First-principles data

According to r²SCAN, a neutral Ti vacancy in HfTiNi2Cu2Ga2 (P-4m2) (32-atom cell) has a mean outward shift of the defect site's first shell of neighbours of -0.407 Å and a largest shift of a host atom of 0.929 Å.

At the rMS-RPBEl level, a (001) film of LiYbO2 (about 7 Å thick, with Fe for the outermost Yb) (remark: 4f moments left out) shows a density of states within about 0.2 eV of the Fermi level of 0.074 states/eV per atom, a spin polarisation near the Fermi level of -45.86 % and a largest spin moment on one atom of 4.032 μB.

At the LDA level, Zr at the Y position (14-fold site) in Y6RuIn2 (P31m, No. 157) (1 in 18) shows a density of states within about 0.4 eV of the Fermi level of 1.207 states/eV per atom.

At the HSE level, Hg at the Au position in Rb3AuSn4 (Pmmn, No. 59) (1 in 4) (remark: doubtful) shows a theoretical widest gap near the Fermi level of 0.420 eV.

According to LDA, Pt at the Sn position in Sn2TiO4 (P42/mbc, No. 135) (1 in 8) (remark: doubtful: it includes the strain energy of another functional's geometry) has a substitution energy of 4.5 eV.

At the GGA-PBEsol level, a ZrIrAs(100) slab (Imm2, No. 44) (6.2 Å film) shows a work function of 4.2 eV.

According to SG4, Zr7SnNb2C4N6 (Cm, No. 8) (middle pair) has a density of states within about 0.4 eV of the Fermi level of 0.277 states/eV per atom.

At the PET-OMAD-S (machine-learned potential) level, a neutral Pt vacancy in PtPd9Zn2 (P4/mmm) (48-atom cell, from the pure elements) shows a defect formation energy of 1.4 eV.

According to r²SCAN, a neutral N monovacancy in Sr2PtAuN (P4/mmm, No. 123) (30-atom cell) has a mean outward shift of the defect site's first shell of neighbours of -0.271 Å and a largest shift of a host atom of 0.271 Å.

At the LDA level, a PdNiSb(110) slab (F-43m, No. 216) (6.2 Å film) shows a work function of 5.0 eV.

At the GGA-PBEsol level, a neutral Y antisite on the Ga site (8-fold site) in ordered YPt2In0.5Ga1.5 (P-4m2, No. 115) (30-atom cell, from the pure elements) shows a defect formation energy of 0.0 eV.

At the r²SCAN level, a gallium orthoniobate(001) slab (P2/c, No. 13) (4.9 Å film) shows a surface energy of 1.2 J/m².

According to r²SCAN+rVV10, a Hg3STe2(010) slab (Imm2, No. 44) (20.1 Å film) has an electron affinity of 5.0 eV.

According to HSE, a RbScHgBr6(11-20) slab (P312, No. 149) (7.1 Å film) has an electron affinity of 4.0 eV.

At the HSE level, a tin sesquiselenide(010) slab (Pnma, No. 62) (4.0 Å film) shows a theoretical band gap of 2.8 eV.

According to r²SCAN+rVV10, an atomically thin sheet of Fe2Ga2S5 (P-3m1, No. 164) (2 layers) (remark: not the ground state) has a largest spin moment on one atom of 3.566 μB.

According to LDA, the (100) surface of Pd5Ag2 (C2/c) (12.3 Å film) has a density of states within about 0.2 eV of the Fermi level of 1.565 states/eV per atom.

At the HSE level, the (010) surface of MgBeCd2Te4 (Cm) (11.0 Å film) shows a theoretical band gap of 2.6 eV.

According to HISS, MgBiS2Br (C2/m, No. 12) has a theoretical band gap of 3.4 eV.

At the r²SCAN level, a neutral W monovacancy in WMo2Ru5 (Fmm2, No. 42) (32-atom cell) shows a density of states within about 0.4 eV of the Fermi level of 0.891 states/eV per atom.

At the r²SCAN level, lead monosulfide (P63/mmc, No. 194) shows a lattice constant a of 4.122 Å and a lattice constant c of 7.336 Å.

At the WC level, cobalt monosilicide (R-3m, No. 166) shows a volume of 11 Å³ per atom.

At the r²SCAN+rVV10 level, a neutral Sr antisite on the Pb site in SrPb2O2Cl2 (C2/m, No. 12) (28-atom cell) shows a mean outward shift of the defect site's first shell of neighbours of 0.063 Å and a largest shift of a host atom of 0.500 Å.

At the HSEsol level, the (100) surface of HgZn4Te5 (I-4m2) (4.4 Å film) shows an electron affinity of 3.1 eV.

At the r²SCAN level, Na substituting for Ca in CaNi2P2O8 (R-3) (1 in 4) shows a net spin moment of the cell of 0.997 μB and a largest spin moment on one atom of 1.773 μB.

According to r²SCAN, Cr substituting for Ge in thortveitite-type In2Ge2O7 (C2/m) (1 in 8) has a net spin moment of the cell of 2 μB and a largest spin moment on one atom of 1.641 μB.

According to SevenNet-0 (machine-learned potential), the (10-10) surface of Zr2Ni4ZnAl (P-3m1) (10.5 Å film) has a surface energy of 2.1 J/m².

At the r²SCAN+SOC level, Cd substituting for In in Ta3In (Pm-3n) (1 in 8) shows a density of states within about 0.4 eV of the Fermi level of 1.175 states/eV per atom.

According to GGA-PBEsol, a W3Cr2(110) slab (P4/mmm, No. 123) (4.3 Å film) has a work function of 4.7 eV.

At the r²SCAN+rVV10 level, a VMnRuCo(110) slab (F-43m, No. 216) (6.2 Å film) (remark: doubtful) shows a surface energy of 2.8 J/m².

At the r²SCAN+SOC level, a neutral Y monovacancy (site 2 of 4) in Y8C4Bi (C2/m, No. 12) (26-atom cell) shows a density of states within about 0.4 eV of the Fermi level of 0.584 states/eV per atom.

At the r²SCAN+D3(BJ) level, Ra substituting for La (6-fold site) in La3AgO6 (P2/m) (1 in 12) shows a net spin moment of the cell of 0.980 μB and a largest spin moment on one atom of 0.119 μB.